Calculated properties

Zn$_{5}$Sr$_{6}$ (Immm); r²SCAN; theoretical band gap 0.0 eV
Cr$_{3}$Mn$_{3}$Te$_{8}$ (R$\bar{3}$m); HSE; theoretical band gap 0.0 eV
LiMnAs2O7 (P1); HSE; theoretical band gap 2.8 eV
Pt$_{3}$Cs$_{2}$S$_{4}$ (Fmmm); HSE; theoretical band gap 2.6 eV
Au$_{3}$RbSe$_{2}$ (P$\bar{3}$m1); HSE; theoretical band gap 1.9 eV
FrKTe5 (Cm); HSE; theoretical band gap 1.0 eV
C$_{12}$H$_{10}$Br$_{4}$ (P$\bar{1}$); HSE; theoretical band gap 4.5 eV
MnSr$_{4}$As$_{4}$ (P4$_{2}$/nmc); HSE; theoretical band gap 0.0 eV
Ca$_{2}$N$_{2}$Se (P$\bar{1}$); HSE; theoretical band gap 1.7 eV
Co$_{2}$Se (Cmcm); HSE; theoretical band gap 0.0 eV
Mg$_{3}$Co$_{3}$As$_{4}$O$_{16}$ (P2$_{1}$/c); HSE; theoretical band gap 4.0 eV
Rb3RuOF5 (I4mm); HSE; theoretical band gap 3.3 eV
Mn$_{2}$MgBiO$_{6}$ (R3); HSE; theoretical band gap 0.0 eV
LiTeO$_{2}$Cl (P2$_{1}$/m); r2SCAN+rVV10; theoretical band gap 3.2 eV
IrLiK$_{2}$H$_{6}$ (P$\bar{3}$m1); HSE; theoretical band gap 4.6 eV
In$_{2}$Zn$_{4}$Zr$_{3}$ (C2/m); r²SCAN; theoretical band gap 0.0 eV
UAc$_{2}$LiSe$_{6}$ (R3); HSE; theoretical band gap 2.3 eV
In$_{2}$AuCa$_{8}$ (C2/m); r²SCAN; theoretical band gap 0.0 eV
C$_{20}$H$_{18}$CdN$_{2}$O$_{10}$ (P$\bar{1}$); HSE; theoretical band gap 3.1 eV
CaMnBi2 (P4/nmm); HSE; theoretical band gap 0.0 eV; vs lab value: band gap 0 eV (a metal, no gap)
TlNa$_{3}$F$_{7}$ (Cm); HSE; theoretical band gap 0.0 eV
Y4Ni2Pd (I-42d); r²SCAN; theoretical band gap 0.0 eV
AlNaRb$_{2}$As$_{2}$ (Ibam); HSE; theoretical band gap 1.8 eV
K$_{2}$Co(HPO$_{3}$)$_{2}$·2H$_{2}$O (C2/m); r2SCAN+U; theoretical band gap 3.8 eV